First-principles data

r2SCAN + spin-orbit coupling predicts that holes in Hg2AgBS4 (Pmn21) (remark: The undoped crystal's own electrons and holes change the coefficient by 10 μV/K or more up to 10¹⁸ per cm³ at 900 K, and the second set's often at heavier doping and lower temperature too. Those values hang on the gap, and on giving electrons and holes the same relaxation time. r2SCAN usually makes a gap too narrow. HSE06 gives these bands a gap of 1.63 eV) has a S (300 K, doping 1e+18 cm⁻³) of 566 uV/K, a S (300 K, doping 1e+19 cm⁻³) of 370 uV/K, a S (300 K, doping 1e+20 cm⁻³) of 190 uV/K and a S (300 K, doping 1e+21 cm⁻³) of 67 uV/K.